DFT results

## In₈P₃As₅ in P2, monoclinic
r2SCAN results
hole mass (harmonic mean over directions): 0.079 m_e